Calculated properties

ScSiTe3 in P-31m, No. 162 was studied in r2SCAN + spin-orbit coupling, where its electronic band gap at the r2SCAN+SOC level equals 0.59 eV.
Cs2GeSe2S in C2/m, No. 12 was studied in r2SCAN + spin-orbit coupling, where its electronic band gap at the r2SCAN+SOC level equals 2.41 eV.